Calculated properties

vdW-DF-cx predicts that B2 TaMo (ε_biax = +1.5% in the (111) plane, all other strains zero) (remark: without LO-TO splitting) has a top zone-centre optical mode of 218 cm^-1.